Compound  Symmetry  Case  Functional  Remark  Result
Ruddlesden-Popper Sr₄Ti₃O₁₀ with 4 Sr replaced by Pb per 2 formula units  -  lowest-energy ordering found, relaxed to zero stress, SG P1, in-plane axes of the ideal Ruddlesden-Popper cell labeled a ≤ b  LDA  not checked against measurements  a-axis length 3.849 Å; unit-cell dimension b 3.912 Å; cell parameter along the c axis 27.999 Å; formula-unit volume 210.20 Å3; mean octahedron–anion–octahedron bond angle 170.7 deg; maximum lattice angle deviation from 90° 4.2 deg
amorphous In-Zn oxide (In:Zn = 2:1)  -  O atom (bonded to 3 In and 2 Zn; 2.76 Å from the defect) at an O vacancy holding one H (charge +1; as H on metal; the missing O was bonded to 3 In; nearest metals In at 2.0 Å, In at 2.3 Å, In at 2.4 Å, In at 3.1 Å and In at 3.2 Å)  r2SCAN  such values missed their lab check; a learned potential made the glass; the structure isn't a minimum in HSE06; the sign means little, as η is near 1  ¹⁷O C_Q -1.57 MHz; electric field gradient asymmetry parameter 0.91
zinc-blende ZnSe  -  Al_Zn center, charge +1, atom: Zn with 4 Se at 2.44 to 2.51 Å, 4.0 Å from the defect  HSE06 ΔSCF on r²SCAN geometries  such values missed their lab check, which had only other elements  change in zinc 2p binding energy from its perfect-crystal value 0.41 eV
zinc-blende InP  F-43m  Os on In's site, net spin 0 μB at charge +1 and 1 μB at charge 0  HSE06  -  offset ΔQ of the potential energy curve minima for charge states +1 and 0 2.44 amu^½ Å; maximum displacement of any atom between the q = +1 and q = 0 geometries 0.12 Å
the reaction SiBr2I* → SiBr2* + I* on Si-terminated Mo5Si3(110)  -  -  RPBE//rev-vdW-DF2  further bonds break past the saddle  barrier height from the adsorbed reactant to the transition state 0.13 eV
tantalum diboride (TaB₂)  P6/mmm, no. 191  vacancy-assisted potassium migration, Ta-site substitutional–vacancy pair, vacancy also on the Ta site  optB86b-vdW on r²SCAN geometries  not checked against measurements  solute–vacancy binding energy (positive = attractive) -0.01 eV
pristine wurtzite ZnO(101̄0)  -  Ge atom (in GeH3; bonded to 3 H, and to O of the surface) of reacted GeH4 (split into GeH3 (on O) and H (on Zn)), θ = 0.75 nm⁻²  r²SCAN+rVV10  other products may be lower  smallest bond length d(Ge–H) 1.51 Å; largest bond length d(Ge–H) 1.59 Å; adsorbate–surface Ge–O bond length 1.80 Å; z coordinate relative to the highest non-hydrogen atom of the slab without adsorbate 1.7 Å
bare GaAs(110)  -  N atom (bonded to 2 C and Zr; one of 2 alike) of intact adsorbed ZrCp(NMe2)3, coverage 0.74 per nm²  HSE06 ΔSCF on r²SCAN+rVV10 geometries  its lab check passed, but had no case like this  N 1s core-level binding energy (CLBE, from the surface's pre-adsorption vacuum level, aligned to one measured peak) 402.80 eV
reaction Co(tmeda)Cl* → CoCl* + tmeda* on Co/Si-terminated CoSi(100) precovered with 15.4 Si per nm²  -  1.56 nm² cell, tmeda: tetramethylethylenediamine  optB88-vdW//rev-vdW-DF2  the same calculation in rev-vdW-DF2 missed its lab check on clean surfaces' barriers; the saddle has no imaginary mode on a rigid slab; the surface itself rearranges; the layer is metastable; a lower path, on which other bonds change too, may exist; the clean surface was searched harder than the layer; DFT didn't follow the whole path; the saddle is mainly another motion than the bond's breaking; it binds differently on the clean surface; the clean surface's cell may differ in width  transition-state destabilisation relative to the clean surface, both energies referenced to the gas (positive = less stable) 0.71 eV
4H-SiC  P63mc  Ag on Si's site, 4H polytype, charge -2, spin 1/2, on the hexagonal site of Si, about C1 symmetry, nucleus: Ag with 4 C at 2.14 to 2.16 Å, part of the defect, 2.15 Å from the atom with the most spin  r²SCAN on HSE06 geometries  -  ∫(ρ↑ − ρ↓) dV over the atom's Voronoi cell 0.192 electrons
am-Ga₂O₃  -  Ga atom (bonded to 4 O; 3.86 Å from the defect) at an O vacancy with one H 3.0 Å away (charge -1; as H on metal; the missing O was bonded to 3 Ga; the metals nearest to the vacant site are Ga at 1.5 Å, Ga at 1.8 Å, Ga at 2.3 Å, Ga at 3.2 Å and Ga at 3.5 Å)  r2SCAN  such values missed their lab check; a learned potential made the glass; metals trap two of the electrons  ⁷¹Ga QCC (C_Q) 26.3 MHz; electric field gradient asymmetry parameter 0.02
InAs:Hg (F-43m, [Hg] = 1.1×10²¹ cm⁻³, 6.25% of the In sublattice)  -  ordered doping with neutral centers, lattice parameters constrained to undoped r2SCAN+rVV10 values, excluding spin-orbit coupling  LAK on r²SCAN geometries  the same calculation in HSE06 missed its lab check  optical band gap widening 0.360 eV; hole conductivity effective mass 0.508 m0; unscreened Drude plasma energy 1.74 eV
Si₀.₅Ge₀.₅(100)-(2×1):Cl (one Cl per dimer atom)  -  etch step (*Ge)SiCl3 + *Ge-Cl → *Ge + *Ge + SiCl4(g) (SiCl4 leaving, with a neighbour's Cl; once the site has reacted with 2 Cl2), at the Si that starts bonded to Cl at 2.07, Cl at 2.07, Cl at 2.08, Cl at 2.68 and Ge at 2.55 Å, whose 2.55 Å bond breaks, 1.22 nm² cell  HSE06-D3(BJ)//r²SCAN+rVV10  r2SCAN+rVV10 missed its lab check on desorption; includes the strain of a crowded layer; may include the relief of strain in an etched pit; one random arrangement of the alloy  net energy change of the reaction ending in isolated products -1.29 eV; desorption energy E_des of the volatile product 0.39 eV
α-quartz SiO2(10-10) with 7.6 vicinal silanols per nm², after adsorbing 4.6 HF per nm²  -  reaction HF(g) → HF(surface, split or whole), surface area of 1.31 nm² per cell  rev-vdW-DF2//r²SCAN+rVV10  not checked against measurements  mean energy change of the reaction on going from zero to this coverage -0.77 eV; mean differential reaction energy over the coverage step from 3.1 per nm² to this coverage -0.84 eV
Si(100)-(2×1), with one Br on each dimer atom, after replacing 1.7 Br per nm² by F  -  removal of one surface atom as SiF2(g), 1.18 nm² cell  RPBE//r²SCAN+rVV10  not checked against measurements; an upper bound  ΔE_removal at the most favorable site found, with any ligands drawn from the surface 3.88 eV
hydroxylated monoclinic HfO₂(1̄11) surface (2.3 terminal OH/nm², 2.3 bridging OH/nm²)  -  O atom (in GaHO; bonded to H and Ga, and to Hf of the surface) of the adsorbed product of the step O-H* + O-Ga(OH)2* → (O)2Ga(OH)* + H2O (earlier: GaMe3 binds at O-H and loses Me as CH4, then H2O replaces the grafted group's Me with OH, releasing CH4 (twice)), θ = 0.76 nm⁻²  HSE06 ΔSCF on r²SCAN+rVV10 geometries  its lab check passed, but had no case like this; the product may have lower forms  O 1s core-level binding energy (CLBE, from the surface's pre-adsorption vacuum level, aligned to one measured peak) 537.38 eV; O 1s CLS relative to the substrate component 2.18 eV